DFT results

Crystal & Symmetry & System & Theory & Remark & Defect formation enthalpy ΔHf [eV] \\
\hline
Ti2VSi2Ge & Cmmm, No. 65 & point defect Vac_{Si}^{0}, 36-atom cell, from the pure elements & r2SCAN+D3(BJ)-ATM+SOC & doubtful: it includes the strain energy of another functional's geometry & 2.15 \\
CuCoNiS4 & Imma, No. 74 & point defect V_{S}^{0} (next to 2 Co, 1 Cu and 1 Ni), 28-atom cell, from the pure elements & HSE06 & doubtful: it includes the strain energy of another functional's geometry & 1.82 \\
Hf4ZnN2 & P21/m & neutral H interstitial, 28-atom cell, from the pure elements & PET-OMat-S (machine-learned potential) & - & -0.50 \\
InGa3P3As & Cm & neutral P-on-Ga antisite (site 1 of 4), 32-atom cell, from the pure elements & LDA & doubtful: it includes the strain energy of another functional's geometry & 2.55 \\
Ba4Hf3TiO12 & Amm2, No. 38 & point defect V_{O}^{0} (site 1 of 5), 40-atom cell, from the pure elements & PBEsol & - & 6.44 \\
Sr2Ga3 & Cmcm & neutral Sr vacancy (7-fold site), 50-atom cell, Sr-rich & PBEsol & - & 2.40 \\
Pd2AgZn & P4/mmm, No. 123 & point defect V_{Ag}^{0}, 32-atom cell, from the pure elements & PET-MAD-S 1.6 (machine-learned potential) & - & 1.28 \\
In2GaBAs4 & Pmm2, No. 25 & point defect O_{i}^{0}, 32-atom cell, from the pure elements & BEEF-vdW & doubtful: it includes the strain energy of another functional's geometry & -2.29 \\